Calculations on V_Se^× (site 7 of 10) in Nb3Se5 in P1, #1 (48-atom cell) with PBEsol yield a calculated gap between filled and empty levels of 0.000 eV.
Calculations on TlHg2CsTe2Se2 in C2, #5 with r2SCAN (remark: doubtful: two programs disagree under PBEsol) yield a reflectance at 589 nm of 32.20 %, a refractive index at 589 nm of 3.316 and an extinction coefficient at 589 nm of 0.967.
Calculations on V_Ta^× in CoRuTaMg in F-43m, #216 (32-atom cell, from the pure elements) with TM (remark: doubtful: it includes the strain energy of another functional's geometry) yield a formation energy of 4.98 eV.
Calculations on Ni_Pt in Pt2IrTi in P4/mmm, #123 (1 in 16) with HSE06 yield a substitution energy of 0.70 eV.